Computed values

formula, symmetry, case, method, calculated electronic band gap [eV], experimental value
GeSe, No. 194, +1.2% biaxial strain in the (10-10) plane, OFR2, 0.00, unstrained GeSe (Pnma): band gap 1.08 eV (indirect)